{"compound": "diffusion of the Ti self-interstitial along the coincidence interface of C54 TiSi2(001) with Si-terminated 3C-SiC(111)", "system": "matched at 3:7 surface cells, rotated by 10.7°, SiC strained by 1.6% and 1%, with a the shortest axis and c the longest", "method": "DFT-PBEsol", "remark": "the same calculation in r2SCAN missed its lab check; an idealized interface", "segregation energy of the defect from the TiSi2 lattice interior (negative = trapped at the boundary) [eV]": -2.13}